Simulation summary

| Formula | Symmetry | System | Theory | Result |
|---|---|---|---|---|
| hexagonal Mo1 N6 Ta1 W4 | P-6m2, no. 187 | - | hybrid DFT (HSE06) | density of states within about 0.4 eV of the Fermi level 0.384 states/eV per atom |
| tetragonal Ir3 Ni1 Si2 | P-4m2, no. 115 | - | LAK | density of states within about 0.4 eV of the Fermi level 0.555 states/eV per atom |
| hexagonal Ni13 Pd3 | P-6m2, no. 187 | at a pressure of 5 GPa | hybrid DFT (HSE06) | density of states within about 0.4 eV of the Fermi level 0.392 states/eV per atom; spin polarisation near the Fermi level -49.41 %; largest spin moment on one atom 1.108 μB |
| tetragonal Ge2 La1 Mn1 Pt1 | I-4m2, no. 119 | (001) biaxial strain, ε = -3% | hybrid DFT (HSE06) | density of states within about 0.4 eV of the Fermi level 0.245 states/eV per atom; largest spin moment on one atom 4.130 μB |
| tetragonal Ca1 Ni2 O4 Sb2 Se2 | I4/mmm, no. 139 | under uniaxial strain of +2.4% in the [110] direction | hybrid DFT (HSE06) | density of states within about 0.4 eV of the Fermi level 0.275 states/eV per atom |
| rhombohedral Ag3 Cu4 In3 Sn2 | R3m, no. 160 | - | optPBE-vdW | density of states within about 0.4 eV of the Fermi level 0.339 states/eV per atom |
| orthorhombic Al5 Cu6 Ti1 | Cmmm, no. 65 | - | DFT (r2SCAN) | density of states within about 0.4 eV of the Fermi level 0.410 states/eV per atom |
| B19 TiPd | Pmma, no. 51 | - | DFT (PBEsol) | density of states within about 0.4 eV of the Fermi level 1.182 states/eV per atom |
| orthorhombic Al4 Ni1 Pt2 Rh1 | Imm2, no. 44 | - | hybrid DFT (HSE06) | density of states within about 0.4 eV of the Fermi level 0.315 states/eV per atom |
| trigonal Co2 Fe1 Mn1 Pt8 | P-31m, no. 162 | in the FeMnCo2Ni8 lattice | hybrid DFT (HSE06) | density of states within about 0.4 eV of the Fermi level 0.428 states/eV per atom; spin polarisation near the Fermi level -4.12 %; largest spin moment on one atom 3.578 μB |
| monoclinic Nb3 Se10 V1 | Pm, no. 6 | (001) biaxial strain, ε = -1% | r²SCAN+D3(BJ) | density of states within about 0.4 eV of the Fermi level 0.180 states/eV per atom; energy relative to the unstrained cell 1.627 meV/atom; mean in-plane stress, positive in tension -0.976 GPa |
| cubic Cu1 O3 V1 | Im-3, no. 204 | - | TPSS | density of states within about 0.4 eV of the Fermi level 0.663 states/eV per atom |
| tetragonal Al1 Mo1 | I4_1/amd, no. 141 | - | SCAN+rVV10 | density of states within about 0.4 eV of the Fermi level 0.344 states/eV per atom; energy relative to the C2/m structure -64.67 meV/atom |
| triclinic C10H10AgN2S8 | P-1, no. 2 | - | r²SCAN+D3(BJ) | density of states within about 0.4 eV of the Fermi level 0.165 states/eV per atom |
| orthorhombic Co2 Si3 Ti3 | Cmcm, no. 63 | - | DFT (r2SCAN) | density of states within about 0.4 eV of the Fermi level 0.736 states/eV per atom |
| TiSn4 | Cmmm | - | r²SCAN+D3(BJ) | density of states within about 0.4 eV of the Fermi level 0.507 states/eV per atom; shear modulus (Hill average) 38.33 GPa; Young's modulus (Hill average) 98.15 GPa; Poisson's ratio (Hill average) 0.280; longitudinal speed of sound in a polycrystal 4.241 km/s; transverse speed of sound in a polycrystal 2.344 km/s |
| Mg3Pb4S7 | R-3m | +0.75% shear strain between [1-100] and [0001] | DFT (PBEsol) | density of states within about 0.4 eV of the Fermi level 0.045 states/eV per atom; energy relative to the unstrained cell 0.191 meV/atom; shear stress 0.366 GPa |
| rhombohedral Cd7 O3 Te4 | R3m, no. 160 | - | DFT (r2SCAN) | density of states within about 0.4 eV of the Fermi level 0.139 states/eV per atom |
| monoclinic Pt1 S10 W4 | C2/m, no. 12 | - | rev-vdW-DF2 | density of states within about 0.4 eV of the Fermi level 0.282 states/eV per atom |
| tetragonal Si3 Y1 | I4/mmm, no. 139 | - | hybrid DFT (HSE06) | density of states within about 0.4 eV of the Fermi level 0.306 states/eV per atom; shear modulus (Hill average) 55.40 GPa; Young's modulus (Hill average) 139.2 GPa; elastic constant C11 164.7 GPa; elastic constant C12 57.38 GPa; elastic constant C13 57.50 GPa |
| monoclinic Al6 Cu1 Ru2 | C2/c, no. 15 | [010] axis strained by -1.5%, remaining dimensions unchanged | OFR2 | density of states within about 0.4 eV of the Fermi level 0.468 states/eV per atom |
| trigonal Al3 Ni2 Ru4 Ti3 | P3m1, no. 156 | - | DFT (r2SCAN) | density of states within about 0.4 eV of the Fermi level 0.500 states/eV per atom; energy relative to the P-3m1 order with 67% unlike pairs 5.066 meV/atom |
| orthorhombic Nb1 Ta2 W5 | Cmmm, no. 65 | - | rev-vdW-DF2 | density of states within about 0.4 eV of the Fermi level 0.535 states/eV per atom |
| cubic Fe13 Ge3 | Pm-3m, no. 221 | under uniaxial strain of +1.5% in the [110] direction | DFT (LDA) | density of states within about 0.4 eV of the Fermi level 1.019 states/eV per atom; spin polarisation near the Fermi level -12.57 %; largest spin moment on one atom 2.396 μB |